{"compound": "β-silicon nitride", "space_group": "P63/m", "system": "Mn substitutional on Si (Mn_Si), charge -1, spin 2, about Cs symmetry", "method": "HSE", "total manganese spin population [electrons]": 3.66, "total nitrogen spin population [electrons]": 0.24, "total silicon spin population [electrons]": 0.11}